Simulation summary

| formula | space group | case | functional | remark | result |
|---|---|---|---|---|---|
| wurtzite GaN | P63mc | interstitial Pt, charge +3, spin 1/2, about C1 symmetry, nucleus: Ga with 4 N at 1.82 to 2.22 Å, 1 Pt at 2.40 Å and 2 Ga at 2.63 to 2.73 Å, 2.4 Å from the atom with the most spin | r²SCAN on HSE06 geometries | this charge is never the stable one | nuclear quadrupole coupling constant (NQCC) of gallium-69 -57.1 MHz; spin density integrated over the atom's Voronoi cell -0.004 electrons |
| elementary step RhCl(CO)2* → Rh(CO)2* + Cl* on CH3-covered Rh(211) with 7.5 preadsorbed CH3 per nm² | - | supercell area of 1.07 nm² | RPBE//rev-vdW-DF2 | the barrier may be too high, as the path starts above the reactants' lowest state; the saddle has no imaginary mode on a rigid slab | transition-state energy relative to the gas-phase reactant 1.19 eV |